Simulation summary

1. amorphous In-Ga-Zn oxide (In:Ga:Zn = 3:1:1), O atom (bonded to 1 In and 2 Ga; 2.60 Å from the defect) at an O vacancy holding one H (charge -1; as H on metal; the missing O was bonded to 3 In and 1 Ga; nearest metals Ga at 1.4 Å, In at 2.0 Å, In at 2.5 Å, In at 3.6 Å and Ga at 3.9 Å): LAK on r²SCAN geometries (remark: such values missed their lab check; a learned potential made the glass; metals trap two of the electrons, and in HSE06 such forms are almost never as stable as charge +1) ¹⁷O C_Q 5.76 MHz
2. CoTe2 (space group P-3m1), r2SCAN structure: r²SCAN + SOC + Boltzmann transport with a constant relaxation time (remark: the same calculation in r2SCAN missed its lab check on Hall coefficients for a constant mean free path; without dispersion, so weakly bound layers or chains may lie too far apart; so anisotropic that a polycrystal's value can lie far from the mean) low-field Hall coefficient R0 for H ∥ a at T = 295 K 1.28 ×10⁻¹⁰ m³/C, ordinary weak-field Hall coefficient at 295 K with the field along the c axis (negative for electron-like carriers) 2.31 ×10⁻¹⁰ m³/C, directional mean of the ordinary Hall coefficient for ωcτ ≪ 1 at 295 K (RH < 0 for electrons) 1.62 ×10⁻¹⁰ m³/C
3. He–Sb pair (neutral atoms, isolated), lowest electronic state found, head-on collision, by centre-of-mass energy: scalar-relativistic PBE0 (remark: not checked against measurements) classical turning point at 1000 eV 0.2854 Å, classical turning point at 3000 eV 0.1624 Å
4. amorphous In-Ga-Zn-O (In:Ga:Zn = 1:1:2), H atom (neighbours Zn at 1.68 Å (which has 4 O), Ga at 1.70 Å (4 O); nearest O at 2.47 and 2.51 Å) at interstitial H (charge -1; as H on metal; nearest metals Zn at 1.7 Å, Ga at 1.7 Å, Zn at 2.9 Å, Zn at 3.0 Å and In at 3.3 Å): LAK on r²SCAN geometries (remark: such values missed their lab check, which had only other elements; a learned potential made the glass; usually not the lowest form at this charge; includes a lasting rearrangement of the glass) C_Q(²H) 0.049 MHz, asymmetry ηQ of the quadrupole coupling tensor 0.85
5. β-Si₃N₄ (space group P6₃/m), Mg_Si center, charge 0, spin 1, about Cs symmetry, nucleus: Si with 4 N at 1.72 to 1.73 Å, 4.12 Å from the atom with the most spin, mean of 3 alike: r²SCAN on HSE06 geometries atomic spin population (Voronoi partitioning) -0.002 electrons
6. Cu substituting for Al at the coincidence interface of Al-terminated θ-CuAl2(001) with Ti(0001), substituting for Al 1.3 Å from the interface plane, one antisite atom per 1.08 nm², matched at 3:15 surface cells, rotated by 15°, Ti strained by 0.1% and -3.6%: r2SCAN (remark: not checked against measurements; an idealized interface, with no sites tried inside the Ti; the partner has distorted; may not be fully relaxed; the host has moments that may be an artifact; the interface was relaxed in a higher electronic state) segregation energy relative to a substitutional site in bulk CuAl₂ (negative = favorable segregation) -0.28 eV
7. a-InGaZnO₄ obtained at a quenching rate of 270 K ps⁻¹, O atom (bonded to 1 In and 3 Ga; 3.57 Å from the defect) at interstitial H (charge -1; as H on metal; nearest metals In at 1.7 Å, Zn at 3.0 Å, Ga at 3.2 Å, Zn at 3.4 Å and Zn at 3.5 Å): r2SCAN (remark: such values missed their lab check; a learned potential made the glass; usually not the lowest form at this charge) ¹⁷O C_Q 2.39 MHz, asymmetry ηQ of the quadrupole coupling tensor 0.43
8. o-HfO₂ (Pca2₁, polar), (101) film at -1% biaxial strain, uniform polarization reversal with the polar and spacer layers swapping roles: r²SCAN+rVV10 transition-state cell volume normalised by the number of cation sites 34.37 Å³, theoretical band gap Eg (at the transition state) 5.3 eV
9. reaction 5 MoO2Br2(g) + 4 Si2Cl6(g) + 17 H2(g) → Mo5Si3(s) + 5 SiBr2Cl2(g) + 14 HCl(g) + 10 H2O(g): ωB97M(2) with measured sublimation enthalpies and rev-vdW-DF2's formation energy of the solid (remark: the same calculation in ωB97M-V missed its lab check) reaction enthalpy ΔH at T = 298 K -0.65 eV
10. otherwise clean Si(001)-2×1 with rebonded SB steps, reaction SiH2Cl* → SiH2* + Cl* (decomposition of an adsorbed fragment; the group's Cl moves to a surface Si atom that is three or more bonds from its site, and its Si atom bonds to a surface Si atom that is bonded to its site) at two neighbouring rebonded atoms at a step's foot (Si-SiH2Cl and Si-Cl), 4.73 nm² cell: transition-state theory on HSE06-D3(BJ)//r²SCAN+rVV10 (remark: r2SCAN+rVV10 missed its lab check on barriers; a bare dimer is flat rather than buckled in some state; its electronic state is in doubt; the steps were kept buckled, though a level form with spins is lower in some methods) log k (base 10, s⁻¹), 400 °C 4.9, log k (base 10, s⁻¹), 600 °C 6.8, log k (base 10, s⁻¹), 800 °C 8.0, log k (base 10, s⁻¹), 1000 °C 8.8
11. single W adatom at a close-packed step of Cu(100): transition-state theory on r²SCAN+rVV10 (remark: this method missed its lab check on barriers; the adatom is metastable, as it's lower once it enters or rearranges the surface; functionals disagree on its spin) hopping rate per path along the step edge, at its foot, at 25 °C 210000 s⁻¹, hopping rate per path along the step edge, at its foot, at 100 °C 5.5e+06 s⁻¹, hopping rate per path along the step edge, at its foot, at 250 °C 2.2e+08 s⁻¹, hopping rate per path along the step edge, at its foot, at 400 °C 1.7e+09 s⁻¹
12. elementary step HN(CH₃)₂* → N(CH₃)₂* + H* at the Ni/Si-terminated (111) surface of NiSi: harmonic transition-state theory on rev-vdW-DF2 (remark: this method missed its lab check on barriers) log10 of the forward rate constant in s⁻¹ at 200 °C 6.5, log10 of the forward rate constant in s⁻¹ at 300 °C 7.6, log10 of the forward rate constant in s⁻¹ at 400 °C 8.4, lg(k_rev/s⁻¹) at 300 °C, site-normalised, unit coverages 2.8, log10 of the probability of reaction per surface impingement from the gas at 300 °C 0.0
13. gas-phase reaction Cu(hfac)(vtms) + NH3 → Cu(NH2)(vtms) + Hhfac, hfac: hexafluoroacetylacetonato, vtms: vinyltrimethylsilane: r²SCAN-D4//PBE0-D3(BJ) (remark: not checked against measurements) ΔH(298 K) of reaction 148.1 kJ/mol
14. Ir(111) whose terrace holds 8.8 O atoms per nm², etch step *IrO + *O → IrO2(g) (the Ir is an adatom, and takes O from the terrace), 1.02 nm² cell: RPBE//r²SCAN+rVV10 (remark: not checked against measurements; a structure isn't fully relaxed) ΔE to the adsorbed final state, prior to desorption -1.14 eV
15. VSi2 (space group P6222), 0.2 at.% excess Si: RPBE + transition-state theory with r²SCAN vibrations (remark: the same calculation in r2SCAN missed its lab check on diffusion in compounds; leaves out a mechanism that could be faster; a lower path may exist) Ea(Df.u., ⊥ c, 300 °C) for net transport of whole formula units, non-tracer 4.30 eV, lg(D⊥c/(cm²/s)) for net, non-tracer transport of complete formula units, T = 100 °C -61.0, lg(D⊥c/(cm²/s)) for net, non-tracer transport of complete formula units, T = 300 °C -40.9, lg(D⊥c/(cm²/s)) for net, non-tracer transport of complete formula units, T = 400 °C -35.2
16. reaction of BCl₃ with Si₂H₆ to form BCl₂SiH₃ and SiH₃Cl in the gas phase: ωB97X-D3(BJ) entropy change of the reaction at 298 K and 1 bar 30.8 J/(mol K), ZPE correction to ΔH_rxn 1.8 kJ/mol
17. CCC(C)CCHC(C)O adsorbed on Ru(10-11): rev-vdW-DF2 (remark: this method missed its lab check) E_f [CH₄(g)/H₂O(g)/H₂(g) reference] 9.55 eV
18. gaseous AsH2Cl, name: chloroarsine: B2GP-PLYP-D3(BJ)//ωB97X-D3(BJ) VIE 10.25 eV
19. AlMe2Cl adsorbed on amorphous SiO2 with 4.1 OH per nm², coverage 0.69 per nm², intact: r²SCAN+rVV10 (remark: one small patch, and a learned potential made the glass; the surface is metastable, as it has a lower form) deformation energy of the substrate 0.25 eV, E(adsorbate in adsorbed geometry) − E(relaxed free adsorbate) 0.36 eV, adsorbate-surface interaction energy relative to the deformed fragments -2.18 eV, nonlocal dispersion component of E_ads -0.23 eV
20. cubic diamond (C), substitutional vanadium dopant, in its lowest form at each charge: HSE06 change in charged-state formation energy at EF = VBM, q = -1, hydrostatic ΔV/V = -1.5% 502 meV, change in charged-state formation energy at EF = VBM, q = -1, hydrostatic ΔV/V = +1.5% -493 meV, strain-induced change in formation energy of the defect in charge state -1 with the Fermi level at the valence band maximum, most favourable orientation, (001) biaxial strain of -2% 1013 meV, strain-induced change in formation energy of the defect in charge state -1 with the Fermi level at the valence band maximum, most favourable orientation, (001) biaxial strain of +2% -1426 meV, strain-induced shift in formation energy for the lowest-energy defect orientation, uniaxial stress along [110], -1% strain, q = -1, EF = E_VBM 231 meV, strain-induced shift in formation energy for the lowest-energy defect orientation, uniaxial stress along [110], +1% strain, q = -1, EF = E_VBM -357 meV
21. amorphous Al₂O₃ surface at a coverage of 7.2 OH per nm², C atom (in C12H31N4W; bonded to N and 3 C; one of 2 alike) of reacted W(NtBu)2(NMe2)2 (turned into C12H31N4W (with H from the slab, on O)), coverage 0.45 per nm²: r²SCAN+rVV10 (remark: one small patch, and a learned potential made the glass; the surface is metastable, as it has a lower form; other products may be lower) C-N bond distance 1.44 Å, C-C bond distance 1.53 Å, vertical offset Δz from the highest non-H atom of the pre-adsorption surface 3.5 Å
22. H₂S on the (111) face of fluorinated bixbyite Y₂O₃ with 9.3 F/nm², coverage 0.52 per nm², reacted: split into SH (on Y) and H (on O), 1 S-H bond opened: HSE06-D3//r²SCAN+rVV10 (remark: not checked against measurements; one of several forms of this termination; other products may be lower) reactive chemisorption energy, gas-phase reference (negative = exothermic) -0.99 eV
23. 4H-SiC (P63mc) doped with 7.6×10²⁰ cm⁻³ Sb (1.56% of the C sublattice), periodic array of neutral dopants, site beside 4 Si (hexagonal), at the undoped r2SCAN lattice, site symmetry 3m, no spin-orbit coupling: HSE06 on r²SCAN geometries (remark: not checked against measurements; another form is close in energy, and other methods may prefer it; the Fermi level is uncertain) EF − EC 0.304 eV
24. gas-phase reaction TiH(NMe2)3 → TiH(NMe2)2 + NMe2: a collision-limit estimate on ωB97M(2)//PBE0-D3(BJ) (remark: not checked against measurements) log10 of the upper limit to the high-pressure-limit rate constant (s⁻¹) at 200 °C -19.0, log10 of the upper limit to the high-pressure-limit rate constant (s⁻¹) at 300 °C -12.2, log10 of the upper limit to the high-pressure-limit rate constant (s⁻¹) at 400 °C -7.4
25. beta-Ga₂O₃, Nb_Ga center, octahedral Ga site, charge +2, no free-carrier scattering, 1e20 defects/cm³: r²SCAN + T-matrix and Boltzmann transport (remark: this method missed its lab check on dopants that give free carriers; the defect's scattering is probably a little low; the longest shear waves are probably too slow) average phonon-defect scattering rate at 1 THz 0.65 ns⁻¹
26. the aqueous cleavage of the Ge-H bond of GeH(GeH3)2-H (a cluster model of germanium) by HF, 3 further explicit waters, etchant at 1 mol/L, direct path with no adduct: ωB97M-V/SMD//B3LYP-D4 (remark: this method missed its lab check; ωB97M-V's barriers for Ge and SiGe are far above those from measured etch rates) Δ‡G at 25 °C (greatest increase from the reactants or any preceding local minimum) 145.4 kJ/mol, log10 of the Eyring rate constant per bond (s⁻¹) at 25 °C and 1 M etchant -12.7, log10 of the bimolecular Eyring rate constant per bond (L mol⁻¹ s⁻¹, 25 °C, dilute limit) -12.7
27. surface reaction MoF₅_ads + H_ads → MoF₄_ads + HF_ads on Si-terminated Mo₃Si(110): r²SCAN+rVV10//rev-vdW-DF2 (remark: this method puts whole depositions too far uphill; a bond is so stretched that an adsorbate may be little more than its pieces) ΔE_rxn (species adsorbed separately) 0.49 eV
28. decomposition of surface-bound H₂ to 2 surface-bound hydrogen atoms on the W(110) facet: harmonic transition-state theory on r²SCAN+rVV10//rev-vdW-DF2 (remark: the same calculation in rev-vdW-DF2 missed its lab check on barriers) log10 of the forward rate constant in s⁻¹ at 200 °C 13.0, log10 of the forward rate constant in s⁻¹ at 300 °C 13.1, log10 of the forward rate constant in s⁻¹ at 400 °C 13.1, lg(k_rev/s⁻¹) at 300 °C, site-normalised, unit coverages 3.0, log10 of the probability of reaction per surface impingement from the gas at 300 °C 0.0
29. 180° polarization domain wall on the (010) plane of orthorhombic ZrO₂ (space group No. 29, Pca2_1), with the tetragonal pattern reversed and the polar layers in register, which is locally Pbca, at +1% biaxial strain across the polar axis: PBEsol (remark: not checked against measurements) σDW 1.9 mJ/m², coherent wall-motion barrier per step with O passing through the cation plane 195.5 mJ/m², ΔP across the wall, with O crossing the cation plane 135.2 μC/cm²
30. gas-phase dissociation HCOCl⁻ (in loosely held pieces) → ClCO⁻ (as loosely held pieces) + H: ωB97M-V//ωB97X-D3(BJ) (remark: not checked against measurements) dissociation energy D_0 1.08 eV
31. gas-phase ion-pair dissociation e⁻ + SiHBrI → SiBrI⁺ + H⁻ + e⁻: B2GP-PLYP-D3(BJ)//ωB97X-D3(BJ) (remark: not checked against measurements) thermodynamic energy threshold E_thr at 0 K 10.38 eV
32. gaseous Co(NH2)⁻, quartet, anion of: amidocobalt: ωB97X-D3(BJ) Co partial atomic charge (Hirshfeld) -0.58 e, Hirshfeld fragment charge of the amide (NH2) ligand -0.42 e, Hirshfeld Nα − Nβ for the Co atom 2.88, amido ligand spin population (Hirshfeld) 0.12